elementary step Ta(HI)NI2(ad) → TaNI2(ad) + HI(ad) on ε-TaN(10-11) terminated by N atoms / RPBE//rev-vdW-DF2 (remark: this method puts whole depositions too far uphill) / reaction energy for separately adsorbed reactants and products: -0.55 eV